Computed values

| crystal | case | theory | remark | quadrupole coupling C_Q of ¹⁷O [MHz] |
|---|---|---|---|---|
| InGaZnO₄ in a low-density amorphous state at 5.24 g/cm³ | O atom (bonded to 2 In and 2 Zn; 3.93 Å from the defect) at an O vacancy holding one H (charge +1; as H on metal; the missing O was bonded to 1 In, 2 Ga and 1 Zn; nearest metals Ga at 2.0 Å, Ga at 2.0 Å, Zn at 2.1 Å, In at 2.4 Å and Zn at 3.7 Å) | HSE06 on r²SCAN geometries | such values missed their lab check; a learned potential made the glass; the structure isn't a minimum in HSE06 | 2.49 |